First-principles data

According to PBEsol on HSE06 geometries, a pair made of zinc on a lattice site and carbon on a lattice site in Si (charge state 0, S = 1, approximately C_3v symmetry) has a sum of C atomic spin populations of 0.02 electrons, a sum of Si atomic spin populations of 1.81 electrons and a sum of Zn atomic spin populations of 0.17 electrons. According to PBEsol on HSE06 geometries, C on Si's site next to a vacancy of Si in 4H-SiC (P63mc) (4H polytype, charge -1, spin 3/2, on the hexagonal site of Si and the quasi-cubic site of Si, about Cs symmetry) has a sum of C atomic spin populations of 2.76 electrons and a sum of Si atomic spin populations of 0.24 electrons. At the HSE06 level, a pair made of a nitrogen-site vacancy and a carbon-on-nitrogen substitution in beta-Si3N4 (+1 charge state, spin-1/2, at N sites with 3 and 3 Si neighbors at average distances of 1.74 and 1.74 Å respectively, near-C1 symmetry) (remark: this charge is never the stable one) shows a sum of C atomic spin populations of 0.78 electrons, a sum of N atomic spin populations of 0.17 electrons and a sum of Si atomic spin populations of 0.05 electrons. At the PBEsol on HSE06 geometries level, a pair made of an oxygen-site vacancy and a carbon-on-nitrogen substitution in Si2N2O (No. 36) (+2 charge state, S = 1/2, symmetry close to C1) shows a sum of C atomic spin populations of 0.73 electrons, a sum of N atomic spin populations of 0.13 electrons, a sum of O atomic spin populations of 0.08 electrons and a sum of Si atomic spin populations of 0.06 electrons. At the HSE06 level, a pair made of a silicon-site vacancy and a carbon-on-silicon substitution in zinc-blende Si0.5Ge0.5 (ordered alloy, q = +1, S = 1/2, near-Cs symmetry) (remark: sensitive to the k-mesh) shows a sum of C atomic spin populations of 0.06 electrons, a sum of Ge atomic spin populations of 0.69 electrons and a sum of Si atomic spin populations of 0.25 electrons. At the r2SCAN on HSE06 geometries level, a pair made of interstitial oxygen and a carbon-on-silicon substitution in alpha-quartz SiO2 (+1 charge state, S = 1/2, symmetry close to C1) shows a sum of C atomic spin populations of 0.00 electrons, a sum of O atomic spin populations of 1.00 electrons and a sum of Si atomic spin populations of 0.00 electrons. At the DD-PBE0 on HSE06 geometries level, an oxygen-vacancy complex in diamond (C) (charge state 0, S = 1, approximately C_3v symmetry) shows a sum of C atomic spin populations of 1.99 electrons and a sum of O atomic spin populations of 0.01 electrons. According to DD-PBE0 on HSE06 geometries, a carbon-on-oxygen substitution in o-HfO2 (No. 29) (S = 1/2 center of charge +3 and roughly C1 symmetry, on the O site coordinated by 4 Hf at 2.18 Å on average) (remark: the electron may be partly the host's own) has a sum of C atomic spin populations of 0.57 electrons, a sum of Hf atomic spin populations of 0.16 electrons and a sum of O atomic spin populations of 0.27 electrons.